DFT results

Compound, Space group, Theory, Result
Zr3W3Al2C4, P3m1, DFT-PBEsol, formation energy -0.47 eV per atom
rutile-type MnF2, -, DFT-PBEsol, mean electron effective mass 0.49 electron masses